Computed values

TASK on r2SCAN+rVV10 geometries gives a zero-bias junction of FE Hf0.5Zr0.5O2(001) (Pca2_1) with Ta-terminated TaN(111) on both sides (8 cation planes thick, ordered alloy, rock-salt TaN strained to fit the film, abrupt single-domain model, polarization counted from cubic fluorite, with 1/2 F added for each outermost cation at its top interface) (remark: not checked against measurements; an electrode reconstructed; such voltages were far off in lab checks, mostly with the wrong sign) a built-in voltage (top electron barrier minus bottom, at zero displacement field) of -0.42 V. r2SCAN+rVV10 predicts that monoclinic P21/c ZrO2 co-doped with La (12.5%) and Mo (6.25%) on the cation sublattice (stress-free, one quasi-random Zr26La4Mo2O64 cell) (remark: the monoclinic phase is strongly distorted) has a mean Bader charge of La of 2.16 e, a mean Bader charge of Zr of 2.68 e, a mean Bader charge of Mo of 2.88 e and a mean Bader charge of O of -1.31 e. r²SCAN gives H at an interstitial site near the interface between (001)-oriented bixbyite In2O3 and an amorphous Al2O3 overlayer (2.3 Å into the bixbyite In2O3 from interface 1, bonded to 1 O at charge +1, bonded to 2 In at charge -1) (remark: one site in one model; its depth differs with its charge; the same calculation in HSE06 missed its lab check) an effective correlation energy U (charge 0) of -3.52 eV. HISS gives an O vacancy with added S near the interface of amorphous SiO2 on amorphous InGaZnO4 (0.3 Å into the amorphous SiO2 from interface 1) (remark: one site in one model; the passivant doesn't stay bonded at the defect; includes a wider rearrangement of the stack; its depth differs with its charge; the same calculation in HSE06 missed its lab check) a transition level above valence band of amorphous InGaZnO4 (+4/+2) of 1.68 eV. HSE06 ΔSCF on r2SCAN+rVV10 geometries predicts that a C atom (bonded to 3 H and N; one of 8 alike) of intact adsorbed Hf(NMe2)4 on a-HfO2 (6.7 F/nm²) (coverage 0.84 per nm²) (remark: its lab check passed, but had no case like this; one small patch, and a learned potential made the glass; the surface is metastable, as it has a lower form) has a core-level C 1s binding energy (from the vacuum level of the adsorbate-free surface, calibrated to one measured line) of 291.59 eV. B3LYP-D4/C-PCM with no outer waters gives aqueous [Cd(C2H8N2)(OH)(H2O)2]⁺ (distorted trigonal bipyramidal, singlet, ligand bound by 2 amine N; ligand, in any protonation state: ethylenediamine) a O-H bond length of the most positive H of 0.971 Å, a zero-point energy of 454.5 kJ/mol and a coordination number of Cd of 5. HISS predicts that an ordinary bond between two Ge atoms close to where nitrided GeO2 meets the (001) face of germanium (0.1 Å into the amorphous GeO2 from interface 2, at a site bonded to 3 Ge + 1 O) (remark: one site in one model; not converged with the cell's size; the same calculation in HSE06 missed its lab check) has an effective correlation energy U (charge -1) of -1.88 eV. PBEsol predicts that the (3 3 -2) surface of MoSi2 (C11b structure, unreconstructed, vicinal to (110), second lowest-energy edge termination in PBEsol at midway chemical potentials, whose least coordinated atom is Si with 5 neighbours, stoichiometric) (remark: not checked against measurements) has a work function of 4.4 eV. PBEsol on rescaled r2SCAN geometries predicts that a free-standing 1.68 nm thick (100) film of PdSi [Pnma, orthorhombic] (24 atomic layers, both faces Si-terminated and cut 0.97 Å above the next Pd layer) (remark: not checked against measurements) has an excess energy over the bulk crystal (0 K) of 0.196 eV/atom and an excess energy per nominal surface area (0 K) of 1.80 J/m². rev-vdW-DF2 gives AlH(CH3)* → AlH* + CH3* on the Al/Cu-terminated η2-CuAl(001) surface, indexed with b < c < a (remark: this method puts whole depositions too far uphill) a reaction energy (each species adsorbed separately) of 0.01 eV. r2SCAN+rVV10 gives the reaction Sn-O + HCl → Sn-Cl + H-O of one molecule with one Sn-O bond in non-crystalline SnO2 (at one 1.97 Å bond picked for a low product, with the attacked Sn bonded to 5 O, and the leaving O to 2 Sn at an angle of 142° to the bond) (remark: a learned potential made the glass; other bonds change too; the molecule falls apart with no barrier; the attacked bond doesn't fully break) a zero-point correction to the reaction energy (from the free gas and the empty glass) of 0.17 eV. HSE06 on r2SCAN geometries predicts that an In atom (with a share of the trapped electrons; neighbours O at 2.16, 2.21 and 2.33 Å; H at 1.91 Å; nearest metal Ga at 2.55 Å; 1.74 Å from the defect) at an O vacancy holding one H (charge -1; as H on metal; the missing O was bonded to 2 In, 1 Ga and 1 Zn; nearest metals In at 1.7 Å, Zn at 2.2 Å, Ga at 2.3 Å, In at 3.1 Å and Ga at 3.4 Å) in amorphous 2:3:1 indium-gallium-zinc oxide (remark: such values missed their lab check, which had only other elements; a learned potential made the glass; it may ionize in a larger cell; metals trap two of the electrons, and in HSE06 such forms are almost never as stable as charge +1) has a quadrupole coupling C_Q of ¹¹⁵In of 191 MHz and a field-gradient asymmetry η of 0.45.